With HSE03, we obtain for Al2 Ni1(100) surface in I4/mmm (thickness t = 6.0 Å) (remark: doubtful: it includes the strain energy of another functional's geometry) an E_surf of 1.57 J m⁻². Calculations on a film with its surfaces parallel to the (001) planes of Al1 Cu1 V1 (approx. thickness 8 Å, Au instead of the outermost Cu) with r²SCAN yield a computed band gap of 0.00 eV.